Simulation summary

Calculations on ordered Ba0.5Sr0.5NbO3 (space group Fm-3m) with anisotropic Eliashberg theory in PBEsol yield a T_c obtained by solving the anisotropic Eliashberg equations of 0.0 K. Calculations on NaCu2S2 (space group P-3m1) with anisotropic Eliashberg theory in PBEsol yield a T_c obtained by solving the anisotropic Eliashberg equations of 0.0 K. Calculations on KNi4Be2As2 (space group P4/mmm) with anisotropic Eliashberg theory in PBEsol yield a T_c obtained by solving the anisotropic Eliashberg equations of 0.0 K.